Calculated properties

Within optB88-vdW, Ca4AgPd3Zn2 [C2] is found to have an electronic density of states near the Fermi level (within about 0.4 eV) of 0.438 states/eV per atom.
Within GGA-PBEsol, NbW6Mo5 [Immm] is found to have a ΘD (elastic) of 406.7 K.
Within r2SCAN meta-GGA, MnPt4Co5 [P4/m] is found to have an electronic density of states near the Fermi level (within about 0.4 eV) of 0.986 states/eV per atom, a near-EF spin polarization of -62.83 % and a largest on-site spin moment of 3.573 Bohr magnetons.
A neutral H interstitial in Sn3Ge5 [P-4m2] (32-atom cell, Sn-rich) was studied in r2SCAN meta-GGA, where its formation enthalpy equals 1.17 eV.
Within GGA-PBEsol, the (100) surface of SrCaGe [P4/nmm] (17.1 Å film) is found to have a surface energy γ of 0.68 J/m^2.
Within HISS+SOC, LiInF3 [P-1] is found to have a calculated bandgap energy of 5.43 eV.
Neutral interstitial S in Sn4GeSSe9 [P1] (30-atom cell, from the pure elements) was studied in HSE06+D3(BJ) (remark: doubtful: it includes the strain energy of another functional's geometry), where its formation enthalpy equals 0.49 eV.
The (110) surface of BaLa8Ir4 [C2/m] (4.1 Å film) was studied in r2SCAN meta-GGA, where its electronic density of states near the Fermi level (within about 0.2 eV) equals 0.772 states/eV per atom.